A Zn atom (in CH3Zn; bonded to C, and to Ge of the surface) of reacted ZnMe2 (split into CH3Zn (on Ge) and CH3 (on Si)) on Si0.5Ge0.5(100)(2×1) surface with one hydrogen atom bonded to each end of every dimer (surface coverage 0.82 nm⁻²) was studied in HSE06 ΔSCF on r2SCAN+rVV10 geometries (remark: its lab check passed, but had no case like this; one random arrangement of the alloy; its calibration, in a metal, may not carry over; other products may be lower), where its Zn 2p3/2 core-level binding energy (CLBE, from the surface's pre-adsorption vacuum level, aligned to one measured peak) equals 1027.33 eV.
Within r2SCAN ΔSCF on r2SCAN+rVV10 geometries, a surface Zn atom (bonded to 3 O, and to O of the adsorbate; 1.2 Å below the adsorbate-free surface's top heavy atom) beside reacted H2O2 (split into HO2 (on Zn) and H (on O)) on hydroxylated wurtzite ZnO(0001) surface with 5.6 OH per nm² in bridge sites (surface coverage 0.92 nm⁻²) (remark: the slab has an unscreened polarization field; the slab's own field lowers the top's lines by roughly 0.2 eV against the substrate's; its calibration, in a metal, may not carry over; other products may be lower) is found to have a Zn 2p3/2 core-level binding energy (CLBE, from the surface's pre-adsorption vacuum level, aligned to one measured peak) of 1024.18 eV.